Computed values

Formula & Space group & Case & Theory & Remark & Result \\
\hline
diamond-cubic Ge & Fd-3m & As on Ge's site next to Bi on Ge's site, net spin 0 μB at charge +2 and 1 μB at charge +1 & DD-r2SCAN & one charge is never the lowest (negative U); the pair isn't bound at some charges & mass-weighted displacement ΔQ between the charge states (+2/+1) 2.68 amu^½ Å; largest displacement of an atom between the charge states (+2/+1) 0.18 Å \\
As1 Ga1 & - & tantalum in an interstitial position, M$_{tot}$ = 3 μ_B at q = +2, M$_{tot}$ = 2 μ_B at q = +1 & HISS & - & mass-weighted displacement ΔQ between the charge states (+2/+1) 2.77 amu^½ Å; largest displacement of an atom between the charge states (+2/+1) 0.11 Å \\
Hf1 O4 Zr1 & Pc & pair made of yttrium incorporated on the zirconium sublattice and an oxygen monovacancy, O site, 1 Hf + 2 Zr neighbours at a mean 2.11 Å, net moment 0 μB at charge -1 and 1 μB at charge -2, metastable form at charge -1 & DD-r2SCAN & one charge is never the lowest (negative U); the pair isn't bound at some charges & mass-weighted displacement ΔQ between the charge states (-1/-2) 2.33 amu^½ Å; largest displacement of an atom between the charge states (-1/-2) 0.13 Å \\
wurtzite AlN & P63mc & W on Al's site, net spin 2 μB at charge +1 and 3 μB at charge 0 & DFT-HSE06 & the spin is unsure & mass-weighted displacement ΔQ between the charge states (+1/0) 4.28 amu^½ Å; largest displacement of an atom between the charge states (+1/0) 0.29 Å \\
diamond cubic Si & Fd-3m & Se on Si's site next to Te on Si's site, net spin 1 μB at charge +1 and 0 μB at charge 0 & DFT-HSE06 & depends on the cell's size & mass-weighted displacement ΔQ between the charge states (+1/0) 0.68 amu^½ Å; largest displacement of an atom between the charge states (+1/0) 0.05 Å \\
near-interfacial O_i defect in an a-Al$_{2}$O$_{3}$/a-InGaZnO$_{4}$ stack & - & 0.5 Å deep in a-InGaZnO$_{4}$ from interface 2, 1 O + 1 Zn bonded in charge state +2, 1 Al + 2 In + 1 Zn bonded in charge state -2 & DFT-HSE06 & one site in one model; a metastable level; the glass itself may hold the carrier; not converged with the cell's size; its depth differs with its charge; this method missed its lab check; includes rebonding & mass-weighted displacement ΔQ between the charge states (0/-1) 21.9 amu^½ Å \\
wurtzite GaN & P63mc & Fe on Ga's site next to interstitial F, net spin 3 μB at charge +1 and 4 μB at charge 0, in a metastable form at charge 0 & DFT-HSE06 & the same atoms are lower as another defect; may be a broken-symmetry spin state; the pair isn't bound at some charges & mass-weighted displacement ΔQ between the charge states (+1/0) 2.34 amu^½ Å; largest displacement of an atom between the charge states (+1/0) 0.32 Å \\
monoclinic HfO2 & P21/c & C on O's site next to Sn on Hf's site, on the O site with 4 Hf neighbours at a mean 2.20 Å, net spin 1 μB at charge -1 and 0 μB at charge -2 & DFT-r2SCAN & one charge is never the lowest (negative U) & mass-weighted displacement ΔQ between the charge states (-1/-2) 2.38 amu^½ Å; largest displacement of an atom between the charge states (-1/-2) 0.10 Å \\
quartz (SiO$_{2}$) & P3$_{2}$21 & pair made of zirconium incorporated on the silicon sublattice and an oxygen interstitial, N↑ − N↓ equivalent to 1 μB at q = -1 and 0 μB at q = -2, higher-lying local minimum at q = -1 & DFT-HSE06 & - & mass-weighted displacement ΔQ between the charge states (-1/-2) 3.69 amu^½ Å; largest displacement of an atom between the charge states (-1/-2) 0.49 Å \\
InGaZnO4 & P2/m & W on In's site next to interstitial O, with its cations ordered, on the In site with 6 O neighbours at a mean 2.19 Å, net spin 1 μB at charge +2 and 0 μB at charge +1, in a metastable form at charge +2 & DFT-r2SCAN & one charge is never the lowest (negative U); one charge would lose its carrier to a band & mass-weighted displacement ΔQ between the charge states (+2/+1) 5.21 amu^½ Å; largest displacement of an atom between the charge states (+2/+1) 0.33 Å \\
beta-Si3N4 & P63/m & Mg on Si's site next to interstitial H, net spin 1 μB at charge 0 and 0 μB at charge -1, in a metastable form at charge 0 & DFT-r2SCAN & depends on the cell's size & mass-weighted displacement ΔQ between the charge states (0/-1) 0.30 amu^½ Å; largest displacement of an atom between the charge states (0/-1) 0.03 Å \\
α-Al2O3 & R-3c & interstitial Pt, net spin 1 μB at charge +3 and 0 μB at charge +2 & DFT-HSE06 & the same atoms are lower as another defect & mass-weighted displacement ΔQ between the charge states (+3/+2) 2.02 amu^½ Å; largest displacement of an atom between the charge states (+3/+2) 0.20 Å \\
h-BN & P6$_{3}$/mmc & boron on the nitrogen site, M$_{tot}$ = 0 μ_B at q = 0, M$_{tot}$ = 1 μ_B at q = -1 & DD-r2SCAN & - & mass-weighted displacement ΔQ between the charge states (0/-1) 1.17 amu^½ Å; largest displacement of an atom between the charge states (0/-1) 0.21 Å \\
4H-SiC & P63mc & Sc on Si's site next to a vacancy of Si, on the quasi-cubic site of Si and the quasi-cubic site of Si, net spin 1 μB at charge 0 and 2 μB at charge -1 & DD-r2SCAN & the same atoms are lower as another defect; the spin is unsure; may be a broken-symmetry spin state & mass-weighted displacement ΔQ between the charge states (0/-1) 1.03 amu^½ Å; largest displacement of an atom between the charge states (0/-1) 0.19 Å \\
m-ZrO$_{2}$ & - & lanthanum incorporated on the zirconium sublattice, M$_{tot}$ = 1 μ_B at q = 0, M$_{tot}$ = 0 μ_B at q = -1 & DFT-r2SCAN & the same atoms are lower as another defect & mass-weighted displacement ΔQ between the charge states (0/-1) 2.54 amu^½ Å; largest displacement of an atom between the charge states (0/-1) 0.21 Å \\
Al substituting for Si near the SiO$_{2}$/Al$_{0.25}$Ga$_{0.75}$N interfaces on both polar faces & - & a-SiO$_{2}$, 2.4 Å from interface 1 on metal-polar Al$_{0.25}$Ga$_{0.75}$N(0001), site with 4 O neighbours & DFT-HSE06 & one site in one model; involves a charge at which the stack's own anions bond to each other; this method missed its lab check; includes rebonding & mass-weighted displacement ΔQ between the charge states (+1/0) 13.3 amu^½ Å \\
Mg1 O1 & - & nitrogen incorporated on the oxygen sublattice, M$_{tot}$ = 2 μ_B at q = +1, M$_{tot}$ = 1 μ_B at q = 0 & DD-r2SCAN & - & mass-weighted displacement ΔQ between the charge states (+1/0) 1.46 amu^½ Å; largest displacement of an atom between the charge states (+1/0) 0.12 Å \\
rutile TiO2 & P42/mnm & Au on Ti's site, net spin 0 μB at charge +1 and 1 μB at charge 0 & DD-r2SCAN & one charge is never the lowest (negative U); depends on the cell's size; a lower state was found & mass-weighted displacement ΔQ between the charge states (+1/0) 2.06 amu^½ Å; largest displacement of an atom between the charge states (+1/0) 0.14 Å \\